Computed values

Within DD-r²SCAN, Mg on Al's site next to Zr on Al's site in wurtzite AlN (P63mc) (in its lowest form at each charge) (remark: not checked against measurements) is found to have a relaxation volume for q = -1, E_F at the VBM of 14.3 Å³, a relaxation volume in charge state -1 with the Fermi level at the conduction band minimum of 7.2 Å³, a strain derivative of the defect formation energy, dE_f/dε, for biaxial tension in the (001) plane, q = -1, E_F at the VBM of -534 meV/%, a rate of change of the formation energy with uniaxial-stress tensile strain along [100], q = -1, Fermi energy at the valence band edge, lowest value over orientations of -196 meV/% and an upper limit over orientations of the formation energy vs. tensile strain slope, uniaxial stress along [100], charge -1, Fermi energy at the valence band edge of -179 meV/%.

Zn_i in alpha-beryllia (at the lowest point of the migration energy curve) was studied in r2SCAN (remark: not checked against measurements), where its relaxation volume for q = +2, E_F at the VBM equals 16.2 Å³ and its relaxation volume in charge state +2 with the Fermi level at the conduction band minimum equals 32.0 Å³.

Within HSE06, the Ta_Hf–Al_Hf pair in baddeleyite-type hafnia (most stable configuration of each charge state) (remark: the pair may not be bound; not checked against measurements) is found to have a relaxation volume for q = -2, E_F at the VBM of -2.7 Å³ and a relaxation volume in charge state -2 with the Fermi level at the conduction band minimum of -2.8 Å³.

Within r2SCAN, the bound F–vacancy pair, with the vacancy on the Co site, in cobalt disilicide (#225) (F coordinated by 2 Si) (remark: rough, from a coarse k-mesh) is found to have an Ω_rel of 6.6 Å³.

The Mn_Ga–Li_Ga pair in wurtzite gallium(III) nitride (#186) (most stable configuration of each charge state) was studied in r2SCAN (remark: not checked against measurements), where its relaxation volume for q = -1, E_F at the VBM equals 0.2 Å³, its relaxation volume in charge state -1 with the Fermi level at the conduction band minimum equals -5.5 Å³, its strain derivative of the defect formation energy, dE_f/dε, for biaxial tension in the (001) plane, q = -1, E_F at the VBM equals -25 meV/%, its rate of change of the formation energy with uniaxial-stress tensile strain along [100], q = -1, Fermi energy at the valence band edge, lowest value over orientations equals -38 meV/% and its upper limit over orientations of the formation energy vs. tensile strain slope, uniaxial stress along [100], charge -1, Fermi energy at the valence band edge equals 7 meV/%.

The H_i–Pt_Si pair in diamond cubic silicon (most stable configuration of each charge state) was studied in HSE06, where its relaxation volume for q = +1, E_F at the VBM equals 0.9 Å³, its relaxation volume in charge state +1 with the Fermi level at the conduction band minimum equals -1.9 Å³, its min. slope of formation energy vs. (001) biaxial tensile strain across orientational variants of the defect, q = +1, E_F = VBM equals -89 meV/%, its max. slope of formation energy vs. (001) biaxial tensile strain across orientational variants of the defect, q = +1, E_F = VBM equals 34 meV/%, its rate of change of the formation energy with uniaxial-stress tensile strain along [110], q = +1, Fermi energy at the valence band edge, lowest value over orientations equals -115 meV/% and its upper limit over orientations of the formation energy vs. tensile strain slope, uniaxial stress along [110], charge +1, Fermi energy at the valence band edge equals 32 meV/%.

The Mg_Al–Ca_Al pair in sapphire (aluminum oxide) (most stable configuration of each charge state) was studied in HSE06 (remark: not checked against measurements), where its relaxation volume for q = -1, E_F at the VBM equals 16.5 Å³ and its relaxation volume in charge state -1 with the Fermi level at the conduction band minimum equals 8.3 Å³.

Within r2SCAN, the Y_Zr–Sc_Hf pair in ordered Hf0.5Zr0.5O2 (#7) (chemically ordered alloy, most stable configuration at every charge state) (remark: the pair may not be bound; not checked against measurements) is found to have a relaxation volume for q = -2, E_F at the VBM of 7.9 Å³, a relaxation volume in charge state -2 with the Fermi level at the conduction band minimum of 3.8 Å³, a strain derivative of the defect formation energy, dE_f/dε, for biaxial tension in the (001) plane, q = -2, E_F at the VBM of -119 meV/% and a dE^f/dε under [100] uniaxial tension, charge state -2, E_F = E_V of 15 meV/%.

The H_i–Hf_Ga pair in monoclinic gallium(III) oxide (most stable configuration of each charge state) was studied in HSE06 (remark: not checked against measurements), where its relaxation volume in charge state 0 equals 11.9 Å³, its strain derivative of the formation energy in charge state 0 under tensile biaxial strain in the (001) plane equals -232 meV/% and its strain derivative of the defect formation energy under uniaxial tension along [100], charge state 0 equals -64 meV/%.

Within HSE06, Cl on O's site next to Sc on Zr's site in monoclinic ZrO2 (P21/c) (in its lowest form at each charge) (remark: not checked against measurements) is found to have a relaxation volume in charge state 0 of 6.0 Å³, a strain derivative of the formation energy in charge state 0 under tensile biaxial strain in the (001) plane of -189 meV/% and a strain derivative of the defect formation energy under uniaxial tension along [100], charge state 0 of -25 meV/%.

The Be_Si–B_Si pair in 4H-silicon carbide (most stable configuration of each charge state) was studied in DD-r²SCAN (remark: not checked against measurements), where its relaxation volume for q = -1, E_F at the VBM equals -5.5 Å³, its relaxation volume in charge state -1 with the Fermi level at the conduction band minimum equals -5.9 Å³, its strain derivative of the defect formation energy, dE_f/dε, for biaxial tension in the (001) plane, q = -1, E_F at the VBM equals 196 meV/%, its rate of change of the formation energy with uniaxial-stress tensile strain along [100], q = -1, Fermi energy at the valence band edge, lowest value over orientations equals 49 meV/% and its upper limit over orientations of the formation energy vs. tensile strain slope, uniaxial stress along [100], charge -1, Fermi energy at the valence band edge equals 107 meV/%.

Within HSE06, the Si_Hf–N_O pair in hafnon (hafnium orthosilicate) (most stable configuration of each charge state) (remark: not checked against measurements) is found to have a relaxation volume in charge state 0 of -10.1 Å³.